ordered Hg$_{0.75}$Zn$_{0.25}$S$_{0.5}$Se$_{0.5}$ (Cmm2, No. 35), copper substituting for zinc, 1 in 4 | DFT-HSE06 | calculated widest gap near the Fermi level: 0.492 eV | calculated gap between filled and empty levels: 0.000 eV
Ti$_3$Fe$_5$RuSi$_2$Ge (Cm, No. 8) | DFT-r2SCAN | hole mass (harmonic mean over directions): 0.399 m_e | shear modulus (Hill average): 155.5 GPa | Young's modulus (Hill average): 385.2 GPa | energy of mixing from Ti3Fe5RuSi3 and Ti3Fe5RuGe3 in the Imm2 structure: 0.156 meV/atom | Poisson's ratio (Hill average): 0.238 | longitudinal speed of sound in a polycrystal: 7.691 km/s
Co$_2$Pt$_4$Ni$_3$ intermetallic (C2/m, No. 12) | DFT-PBEsol | calculated band gap: 0.0 eV
HfCrP (hafnium chromium phosphide), (001) film, about 8 Å thick, with Fe for the outermost Hf | DFT-PBEsol (remark: doubtful) | net moment: 0.6 μB per atom
Ru$_6$Al$_5$P (ruthenium aluminum phosphide) (Immm, No. 71) | DFT-PBEsol | density of states within about 0.4 eV of the Fermi level: 0.576 states/eV per atom | shear modulus (Hill average): 118.2 GPa | Young's modulus (Hill average): 302.8 GPa | Poisson's ratio (Hill average): 0.281 | longitudinal speed of sound in a polycrystal: 6.845 km/s | transverse speed of sound in a polycrystal: 3.777 km/s
KCd$_2$Zn$_2$As$_3$ (potassium cadmium zinc arsenide) (R$\bar{3}$m, No. 166), phosphorus substituting for arsenic (4-fold site), 1 in 12 | DFT-r2SCAN | substitution energy: 0.0 eV
In$_4$Ga$_2$N$_5$As (P1, No. 1), silicon substituting for gallium (4-fold site), 1 in 4 | DFT-r2SCAN | substitution energy: 0.0 eV
Zr$_3$FeCu intermetallic (C2/m, No. 12), (110) surface plane, 9.1 Å film | DFT-r2SCAN | work function: 3.2 eV
LiH$_3$O$_2$ (C2/m, No. 12), neutral hydrogen vacancy defect (site 2 of 2), 48-atom cell | rVV10 | calculated widest gap near the Fermi level: 3.644 eV | calculated gap between filled and empty levels: 0.906 eV
TiCoNi$_6$ intermetallic (P4/mmm, No. 123) | PET-OMat-S (machine-learned potential) | volume: 11 Å³ per atom
ScZrTaO$_6$ (scandium zirconium tantalum oxide) (P4$_2$nm, No. 102), (100) surface plane, 4.8 Å film | DFT-r2SCAN | ionization potential: 8.0 eV
ordered FeAsTe$_{0.75}$Se$_{0.25}$ (P1, No. 1) | DFT-PBEsol | energy of formation: -0.4 eV per atom